First-principles data

TiCl2F (P42/mmc) by r2SCAN+rVV10 (remark: the magnetic order is undecided) → lead of parallel spins over the best other order 0.0 meV per magnetic atom
NiRb3O3 (Amm2) by DFT-r2SCAN → lead of parallel spins over the best other order -7 meV per magnetic atom
V3NbO6 (R3) by r2SCAN+U → lead of parallel spins over the best other order -120 meV per magnetic atom
TcWK2O6 (P4/mmm) by DFT-r2SCAN → lead of parallel spins over the best other order -340 meV per magnetic atom